Simulation summary

DFT (PBEsol) run on CaHfSi2(010) surface (space group Amm2, orthorhombic), thickness t = 10.0 Å finished: density of states at the Fermi level = 0.553 states/eV per atom
DFT (PBE) run on LiAg3 (space group P63/mmc) finished: density of states at the Fermi level = 0.316 states/eV per atom
WC run on TaS2 (space group R-3m), sheet, 2 layers finished: density of states at the Fermi level = 0.457 states/eV per atom
DFT (PBEsol) run on CGeSi2 (space group R3m, rhombohedral) finished: density of states at the Fermi level = 0.231 states/eV per atom, ⟨vF⟩ = 8.259 10⁵ m/s
vdW-DF-cx run on AgSi4(100) surface (space group Fmmm, orthorhombic), thickness t = 7.4 Å (remark: doubtful) finished: density of states at the Fermi level = 0.235 states/eV per atom
DFT-LDA run on CuO2Sn (space group Cm, monoclinic), sheet, 1 ML finished: density of states at the Fermi level = 0.278 states/eV per atom
DFT-LDA run on MoN, (11-20) film, ~7 Å thick, outermost Mo replaced by Nb finished: density of states at the Fermi level = 0.555 states/eV per atom
DFT (r2SCAN) run on CoFe, (110) film, about 12 Å thick finished: density of states at the Fermi level = 0.378 states/eV per atom, spin polarization P close to the Fermi level = -39.00 %, largest atomic spin magnetic moment = 3.155 Bohr magnetons
DFT (r2SCAN) run on GeNiPtSi(100) surface (space group Pmn2_1, orthorhombic), thickness t = 3.6 Å finished: density of states at the Fermi level = 0.674 states/eV per atom
DFT-LDA run on BCo(001) surface (space group Pnma, orthorhombic), thickness t = 7.8 Å finished: density of states at the Fermi level = 0.669 states/eV per atom
DFT (PBE) run on CdPbPt(100) surface (space group P4/nmm, tetragonal), thickness t = 7.1 Å (remark: doubtful: the k-mesh, or the interpolation on it, may be too coarse) finished: density of states at the Fermi level = 0.500 states/eV per atom
DFT (PBE) run on Al2CuRu(110) surface (space group P4/mmm, tetragonal), thickness t = 4.3 Å (remark: doubtful) finished: density of states at the Fermi level = 0.592 states/eV per atom